Calculated properties

Calculations on an O interstitial near where Al2SiO5 meets the (0001) face of GaN (1.3 Å into the amorphous Al2SiO5 from interface 2, the N face, (000-1), of GaN against Al2SiO5, bonded to 2 Al + 1 Si at charge +2, bonded to 3 Al at charge -2) with hybrid DFT (HSE06) (remark: one site in one model; its depth differs with its charge; this method missed its lab check) yield a Fermi contact coupling of 17O at the atom carrying the most spin, charge state -1 of -53.5 MHz.
With hybrid DFT (HSE06), we obtain for oxygen interstitial close to the amorphous HfO2/amorphous SiO2 interface (6.0 Å into the amorphous HfO2 from interface 1, bonded to 2 O at charge +2, bonded to 3 Hf at charge -2) (remark: one site in one model; this method missed its lab check) a Fermi contact coupling of 17O at the atom carrying the most spin, charge state +1 of -51.6 MHz.
With hybrid DFT (HSE06), we obtain for oxygen interstitial close to the amorphous HfO2/amorphous InGaZn4O7 interface (1.0 Å into the amorphous InGaZn4O7 from interface 2, bonded to 2 O at charge +2, bonded to 2 Hf + 1 Zn at charge -2) (remark: one site in one model; its depth differs with its charge; this method missed its lab check) a Fermi contact coupling of 17O at the atom carrying the most spin, charge state -1 of -45.7 MHz.